Computed values

DFT (PBEsol) run on Cu₂Pt₆Re (space group P3̄m1, #164) finished: ρ = 19.22 g/cm³, total density of states (TDOS) at EF = 0.88 per eV per atom
DFT (r2SCAN) run on Pt₂IrB₃ (space group C2/m, #12) finished: ρ = 14.93 g/cm³, energy relative to competing phases = 72 meV per atom, E_coh = 6.33 eV atom⁻¹, total density of states (TDOS) at EF = 0.43 per eV per atom
r2SCAN+rVV10 run on CrAlCoS₄ (space group P3m1, #156) finished: ρ = 3.40 g/cm³, E_coh = 4.44 eV atom⁻¹, total density of states (TDOS) at EF = 0.154 per eV per atom
r2SCAN+rVV10 run on strontium dibromide (space group Pnma, #62) finished: ρ = 4.02 g/cm³, energy relative to competing phases = 12 meV per atom, E_coh = 4.05 eV atom⁻¹ [experiment: SrBr2 (P4/n): cohesive energy = 3.83 eV per atom (heats of formation); SrBr2 (tetragonal, P4/n): density = 4.216 g/cm³ (298 K)]
DFT (r2SCAN) run on AuGaAl (space group P4/nmm) finished: ρ = 8.84 g/cm³, energy relative to competing phases = -1 meV per atom, E_coh = 3.64 eV atom⁻¹, total density of states (TDOS) at EF = 0.31 per eV per atom
DFT (r2SCAN) run on Au₃NaTe₂ (space group R3̄m, #166) finished: ρ = 7.47 g/cm³, energy relative to competing phases = 58 meV per atom, E_coh = 2.94 eV atom⁻¹
optB86b-vdW run on CaTe3 (space group P21/m) finished: ρ = 5.68 g/cm³, energy relative to competing phases = 129 meV per atom, total density of states (TDOS) at EF = 0.55 per eV per atom
DFT (r2SCAN) run on SmRhSi3 (space group I4mm) finished: ρ = 6.50 g/cm³, energy relative to competing phases = -12 meV per atom, total density of states (TDOS) at EF = 0.31 per eV per atom
DFT (r2SCAN) run on CsAgCl2 (space group R-3m) finished: ρ = 4.37 g/cm³, energy relative to competing phases = 97 meV per atom, E_coh = 2.91 eV atom⁻¹
DFT (PBEsol) run on Ta₃AsSe₃ (space group P6₃/m, #176) finished: ρ = 9.71 g/cm³, total density of states (TDOS) at EF = 0.34 per eV per atom
r2SCAN+rVV10 run on beta-Zn₂BaAs₂ (space group I4/mmm, #139) finished: ρ = 6.13 g/cm³, energy relative to competing phases = 27 meV per atom, E_coh = 3.16 eV atom⁻¹, total density of states (TDOS) at EF = 0.01 per eV per atom
r2SCAN+rVV10 run on Ta4O5 (space group Cmmm) finished: ρ = 12.24 g/cm³, energy relative to competing phases = 55 meV per atom, E_coh = 7.72 eV atom⁻¹, total density of states (TDOS) at EF = 0.22 per eV per atom
DFT (PBE) run on lanthanum yttriate (space group R3c, #161) finished: ρ = 5.73 g/cm³, energy relative to competing phases = 40 meV per atom, E_coh = 7.02 eV atom⁻¹
DFT (r2SCAN) run on NaLi(BF4)2 (space group I-4m2) finished: ρ = 2.67 g/cm³, E_coh = 4.99 eV atom⁻¹
r2SCAN+rVV10 run on NaNbBr3Cl5 (space group P1) finished: ρ = 3.14 g/cm³, energy relative to competing phases = 29 meV per atom, E_coh = 3.16 eV atom⁻¹
DFT (r2SCAN) run on Th2Pd3Ge4 (space group Cmcm) finished: ρ = 10.14 g/cm³, energy relative to competing phases = 18 meV per atom, E_coh = 5.20 eV atom⁻¹, total density of states (TDOS) at EF = 0.43 per eV per atom
DFT (r2SCAN) run on PbSr₃S₄ (space group I4/mmm, #139) finished: ρ = 4.54 g/cm³, energy relative to competing phases = -1 meV per atom, E_coh = 4.52 eV atom⁻¹
r2SCAN+rVV10 run on HfBa₂S₄ (space group I4/mmm, #139) finished: ρ = 5.06 g/cm³, energy relative to competing phases = 1 meV per atom, E_coh = 5.61 eV atom⁻¹
r2SCAN+rVV10 run on Sn₄Ca₃Te₇ (space group R3̄m, #166) finished: ρ = 5.47 g/cm³, energy relative to competing phases = 47 meV per atom, E_coh = 3.66 eV atom⁻¹
r2SCAN+U run on FeLi₂TeO₆ (space group P1̄, #2) finished: ρ = 4.97 g/cm³, energy relative to competing phases = 119 meV per atom
vdW-DF-cx run on 1T-TaS2 (space group P-3m1) finished: ρ = 7.24 g/cm³, energy relative to competing phases = 23 meV per atom, total density of states (TDOS) at EF = 0.48 per eV per atom [experiment: density = 7.1 g/cm³ (1s, pycnometry)]
r2SCAN+rVV10 run on K₂Ge₃O₇ (space group P4̄2₁m, #113) finished: ρ = 3.69 g/cm³, energy relative to competing phases = 32 meV per atom, E_coh = 4.78 eV atom⁻¹
r2SCAN+rVV10 run on InGeTe₃ (space group R3̄, #148) finished: ρ = 5.95 g/cm³, energy relative to competing phases = -28 meV per atom, E_coh = 3.11 eV atom⁻¹
DFT (r2SCAN) run on TiLaN₂ (space group P4/nmm, #129) finished: ρ = 6.21 g/cm³, energy relative to competing phases = 50 meV per atom, E_coh = 6.23 eV atom⁻¹, total density of states (TDOS) at EF = 0.33 per eV per atom